Computed values

crystal & symmetry & case & theory & remark & surface energy [J/m²] \\
\hline
sulvanite VCu3S4 (311) & P-43m, No. 215 & - & r2SCAN meta-GGA & may be polar & 0.69 \\
P2O3F4 & Pcca & (302) surface & r²SCAN+rVV10 & - & 0.18 \\
PaLi3S4 (100) & P2/c, No. 13 & - & r2SCAN meta-GGA & - & 0.41 \\
Cd5Au2Ba (112) & Immm, No. 71 & - & r2SCAN meta-GGA & - & 0.65 \\
Pt5Pd4Fe (001) & Cmmm, No. 65 & - & r2SCAN meta-GGA & - & 2.01 \\
HfZrSb & I4/mmm & (001) surface & r2SCAN meta-GGA & - & 1.23 \\
BaSrCaMoO6 & F-43m & (110) surface & r2SCAN meta-GGA & - & 1.02 \\
CaSr5O6 (10-1) & C2/m, No. 12 & - & r2SCAN meta-GGA & - & 0.63 \\
AuScGe (10-11) & P6_3mc, No. 186 & - & r2SCAN meta-GGA & - & 1.37 \\
β-CdP2 (112) & - & - & r2SCAN meta-GGA & - & 0.67 \\
TiCrLaCaO6 (001) & Pc, No. 7 & - & r²SCAN+U & - & 1.43 \\
MgAg2GeO4 (112) & I-4, No. 82 & - & r2SCAN meta-GGA & - & 0.89 \\